Simulation summary

crystal & space group & case & theory & remark & result \\
\hline
(101)-oriented alpha-cristobalite SiO$_2$ with 4.9 Q3 Si-OH surface sites per nm² & - & band of the bend of OH bonded to Hf and Si (one mode per cell) at the reacting site after the step O-HfCl3* + MeOH → O-HfCl2(OMe)* + HCl (earlier: HfCl4 binds at O-H and loses Cl as HCl), lateral cell size 1.6 nm² & r2SCAN+rVV10 & such values missed their lab check in r2SCAN+rVV10; the product may have lower forms & harmonic frequency 1058 1/cm \\
step SiH$_4$* + F* → SiH$_3$* + HF* on Ir(211) with a preadsorbed F coverage of 12.8 nm⁻² & - & simulation cell of 1.09 nm² in the surface plane & optB88-vdW//rev-vdW-DF2 & the same calculation in rev-vdW-DF2 missed its lab check on clean surfaces' barriers; the layer rearranges into a higher form than its reference, and a lower one may exist; a pose with a barely broken bond is lower; an adsorbed state may be short-lived; it may split as it lands & E$_{act}$ vs. separately adsorbed reactants 0.73 eV \\
4H-CSi & - & Si-site Al neighboring Si-site Al (Al$_{\mathrm{Si}}$–Al$_{\mathrm{Si}}$), minimum-energy configuration at every charge state & HSE06 & the pair may not be bound; its two charges lie on unlike sites or axes; not checked against measurements & (-/2-) thermodynamic transition level above the valence band edge 0.88 eV; linear pressure coefficient of ε(-1/-2) − E$_{VBM}$ 3 meV/GPa; pressure coefficient of E$_C$ − ε(-1/-2) 0 meV/GPa \\
alpha-Al2O3 & R-3c & N on O's site next to a vacancy of O, net spin 0 μB at charge +3 and 1 μB at charge +2, in a metastable form at charge +2 & DD-r2SCAN & it has rearranged away from the named sites; a lower electronic state was found; one vibration describes it poorly; such values missed their lab check & Huang–Rhys factor for lattice relaxation after the charge-state change +2 → +3, evaluated in charge state +3 64; effective phonon energy ħΩ in charge state +3, along the +3/+2 configuration coordinate 46 meV; Huang–Rhys factor for lattice relaxation after the charge-state change +3 → +2, evaluated in charge state +2 85; effective phonon energy ħΩ in charge state +2, along the +3/+2 configuration coordinate 56 meV \\
amorphous indium zinc oxide with an atomic In:Zn ratio of 2:1 & - & Zn atom (bonded to 4 O at 1.95 to 2.07 Å), defect-free, melt-quenched sample 4 & LAK on r2SCAN geometries & such values missed their lab check; a learned potential made the glass & nuclear quadrupole coupling constant C_Q of ⁶⁷Zn 21.6 MHz \\
hydroxylated monoclinic ZrO2(-111), with 4.5 bridging OH per nm² & - & C atom (in C2H6NZr; bonded to 3 H and N; one of 2 alike) of the adsorbed product of the step O-H* + (O)2Zr(NMe2)2* → (O)3Zr(NMe2)* + HNMe2 (earlier: Zr(NMe2)4 binds at O-H and loses NMe2 as HNMe2, then the grafted group loses NMe2 as HNMe2 to another O-H), coverage 0.75 per nm² & r2SCAN on r2SCAN+rVV10 geometries & the product may have lower forms & Bader atomic charge q(C) in the electronic ground state 0.45 e; Q$_{Bader}$ of C (final state, incl. core-hole charge) -0.73 e; core-hole-induced increase in the adsorbate's Bader electron count (overestimates CT) 0.18; spread of the C 1s initial-state shifts across like atoms (highest minus lowest) 0.19 eV \\
Si$_2$Ta & P6$_2$22 & Os solute, chemical potentials bounded by the elemental phases or spontaneous vacancy formation, competing compounds not considered & r2SCAN & this method missed its lab check; this route is in doubt & Ta-rich equilibrium activation enthalpy of diffusion via V_Ta, with its most stable site as the zero of energy 9.01 eV; equilibrium activation energy Q for diffusion via Ta vacancies in the Si-rich limit, measured from its lowest-energy site 7.63 eV \\
amorphous InGaZnO$_4$ with a surface OH density of 6.9 nm⁻² & - & band of the bend of OH bonded to two Zn (mixed with the twist of SiH2 bonded to two O; torsion of OH bonded to Si; the higher in wavenumber of 2 such; one mode per cell) at the reacting site after the step O-SiH3* + H2O → O-SiH2(OH)* + H2 (earlier: SiH3(NiPr2) binds at O-H and loses NiPr2 as HNiPr2), lateral cell size 1.2 nm² & rev-vdW-DF2 & not checked against measurements; one small patch, and a learned potential made the glass; the product may have lower forms & absolute IR intensity A per cell (E-field perpendicular to the surface) 8.7 km/mol \\